Computed values

compound & space group & case & method & remark & result \\
\hline
La2SnGe2 & P4/mbm & - & r2SCAN+D3(BJ)-ATM & - & electronic DOS in a window of about ±0.4 eV centered on the Fermi energy 0.431 states/eV per atom \\
AgCu2 & I4/mmm & neutral Va_Ag, supercell size: 27 atoms & DFT (PBEsol) & - & electronic DOS in a window of about ±0.4 eV centered on the Fermi energy 0.273 states/eV per atom \\
Sc2Ge3S3Te3 & R3m & - & DFT-LDA & - & electronic DOS in a window of about ±0.4 eV centered on the Fermi energy 0.276 states/eV per atom \\
LaFeSi & P4/nmm & - & r2SCAN meta-GGA & - & electronic DOS in a window of about ±0.4 eV centered on the Fermi energy 0.827 states/eV per atom \\
Nb4WGe3 & C2/c & neutral Va_W, supercell size: 32 atoms & SOGGA & - & electronic DOS in a window of about ±0.4 eV centered on the Fermi energy 0.607 states/eV per atom \\
NaSr2Ta3O9 & P-3m1 & neutral Na_Sr, supercell size: 30 atoms & HSEsol & - & electronic DOS in a window of about ±0.4 eV centered on the Fermi energy 0.153 states/eV per atom \\
Ni2CuAl3 & P21/m & neutral Al-on-Ni antisite (site 1 of 2), 24-atom cell & r2SCAN meta-GGA & - & electronic DOS in a window of about ±0.4 eV centered on the Fermi energy 0.238 states/eV per atom \\
Y4P3Se & I4/mmm & Hf substituting for Y (next to 5 P and 1 Se), 1 in 16 & HSE06 hybrid DFT & - & electronic DOS in a window of about ±0.4 eV centered on the Fermi energy 0.215 states/eV per atom \\
NbGe2 & P3212 & Zr_Nb, on 1 of 9 sublattice sites & r2SCAN meta-GGA & - & electronic DOS in a window of about ±0.4 eV centered on the Fermi energy 0.317 states/eV per atom \\
fluorite-type PtAl2 & Fm-3m & - & r2SCAN+rVV10 & - & electronic DOS in a window of about ±0.4 eV centered on the Fermi energy 0.372 states/eV per atom \\
PuH2 & Fm-3m & - & DFT (PBEsol) & not the ground state & electronic DOS in a window of about ±0.4 eV centered on the Fermi energy 1.730 states/eV per atom; spin polarisation near the Fermi level 84.72 %; highest spin magnetic moment among all atomic sites 4.323 μB \\
In2Te & P-3m1 & neutral In_i, supercell size: 54 atoms & HSE06 hybrid DFT & doubtful & electronic DOS in a window of about ±0.4 eV centered on the Fermi energy 0.260 states/eV per atom \\
GaIn3N3As & Pm & - & SCAN & - & electronic DOS in a window of about ±0.4 eV centered on the Fermi energy 0.082 states/eV per atom \\
Hf5Sb3 & Fmmm & neutral Hf vacancy (11-fold site), 32-atom cell & HSE06 hybrid DFT & - & electronic DOS in a window of about ±0.4 eV centered on the Fermi energy 0.418 states/eV per atom \\
RhCuZn6 & Pmm2 & - & DFT-LDA & - & electronic DOS in a window of about ±0.4 eV centered on the Fermi energy 0.296 states/eV per atom \\
TiMo5IrAg & Pmm2 & Au substituting for Ag, 1 in 4 & vdW-DF-cx & - & electronic DOS in a window of about ±0.4 eV centered on the Fermi energy 0.995 states/eV per atom \\
Ti6FeIn2 & P-62m & W substituting for Ti (13-fold site), 1 in 18 & r2SCAN meta-GGA & - & electronic DOS in a window of about ±0.4 eV centered on the Fermi energy 1.031 states/eV per atom \\
V3Te2 & I4/mmm & neutral Va_Te, supercell size: 25 atoms & vdW-DF2 & - & electronic DOS in a window of about ±0.4 eV centered on the Fermi energy 0.778 states/eV per atom \\
Pd2Sn4Sb & R-3m & neutral Sb_Pd, supercell size: 28 atoms & LAK & - & electronic DOS in a window of about ±0.4 eV centered on the Fermi energy 0.387 states/eV per atom \\
CaY2Cu6 & P6/mmm & - & HSE06 hybrid DFT & - & electronic DOS in a window of about ±0.4 eV centered on the Fermi energy 0.483 states/eV per atom \\
Sr3YPt8 & Cm & neutral Sr vacancy (next to 12 Pt and 4 Sr), 36-atom cell & DFT (PBEsol) & - & electronic DOS in a window of about ±0.4 eV centered on the Fermi energy 0.596 states/eV per atom \\
La2Pt3Al4Sn & P-4m2 & neutral Va_Al (site 3 of 3), supercell size: 30 atoms & r2SCAN meta-GGA & - & electronic DOS in a window of about ±0.4 eV centered on the Fermi energy 0.589 states/eV per atom \\
Ta2Si & I4/mcm & Zn_Si, on 1 of 8 sublattice sites & HISS & - & electronic DOS in a window of about ±0.4 eV centered on the Fermi energy 0.405 states/eV per atom \\
CuAg3 & P63/mmc & - & M11-L & - & electronic DOS in a window of about ±0.4 eV centered on the Fermi energy 0.273 states/eV per atom \\
ZrCo4Pd & F-43m & Mn_Co, on 1 of 16 sublattice sites & DFT (PBEsol) & - & electronic DOS in a window of about ±0.4 eV centered on the Fermi energy 1.224 states/eV per atom; spin polarisation near the Fermi level -59.15 %; total spin magnetic moment of the cell 23.32 μB; highest spin magnetic moment among all atomic sites 2.639 μB \\
Y4AuGaO & P21/m & neutral Au_Ga, supercell size: 28 atoms & GAM & - & electronic DOS in a window of about ±0.4 eV centered on the Fermi energy 0.633 states/eV per atom \\
Ga2Al3N4P & R3m & As_N (site 3 of 4), on 1 of 12 sublattice sites & r2SCAN meta-GGA & - & electronic DOS in a window of about ±0.4 eV centered on the Fermi energy 0.051 states/eV per atom \\
MnAu2Zn & Fm-3m & - & DFT-LDA & - & electronic DOS in a window of about ±0.4 eV centered on the Fermi energy 0.459 states/eV per atom; spin polarisation near the Fermi level -33.45 %; highest spin magnetic moment among all atomic sites 3.568 μB; MCA energy (positive for easy-axis anisotropy) 0.000 meV/atom; MCA energy density (+ easy axis, − easy plane) 0.000 MJ/m³; orbital contribution to the magnetic moment of the most magnetic element -0.025 μB \\
V7Ru5 & Cmmm & - & DFT (PBEsol) & - & electronic DOS in a window of about ±0.4 eV centered on the Fermi energy 1.094 states/eV per atom; shear modulus (VRH average) 114.5 GPa; aggregate Young's modulus Y (VRH) 300.7 GPa; ν_VRH 0.313; polycrystalline longitudinal elastic wave velocity v_l 6.774 km s⁻¹; v_t (polycrystal) 3.534 km s⁻¹ \\
InTe & Fm-3m & Ca substituting for In, 1 in 16 & r2SCAN meta-GGA & - & electronic DOS in a window of about ±0.4 eV centered on the Fermi energy 0.423 states/eV per atom \\
Pt3Se4Te2 & R3 & Br substituting for Te (site 2 of 2), 1 in 8 & r2SCAN+D3(BJ) & - & electronic DOS in a window of about ±0.4 eV centered on the Fermi energy 0.319 states/eV per atom \\
ordered LaNiGe0.5Si0.5 & P-6m2 & neutral Va_Si, supercell size: 24 atoms & r2SCAN+rVV10 & - & electronic DOS in a window of about ±0.4 eV centered on the Fermi energy 0.871 states/eV per atom \\